* cubic SrTiO3 (Pm-3m) doped with W on 3.7% of the Ti sites (6.2×10²⁰ cm⁻³), periodic array of neutral dopants, at the undoped r2SCAN lattice, no spin-orbit coupling: LAK on r2SCAN geometries (remark: not checked against measurements) spectral weight retained by the unfolded band at E_F 70 %, W contribution to the band at the Fermi level 9.2 %, projection of the pristine host band onto the atom the dopant replaces, at the Fermi surface 3.6 %